formula, case, method, quadrupole coupling eQVzz/h of ¹¹B [MHz], field-gradient asymmetry η, net spin on the atom (in its Voronoi cell) [electrons], net s spin on the atom (in its PAW sphere) [electrons], net p spin on the atom (in its PAW sphere) [electrons]
hexagonal boron nitride, "magnesium–nitrogen complex (Mg_B–N_B), at the measured lattice, charge 0, spin 1/2, about C1 symmetry, nucleus: B with 3 N at 1.44 to 1.47 Å, 2.46 Å from the atom with the most spin", HSE06, 3.37, 0.17, 0.044, 0.001, 0.017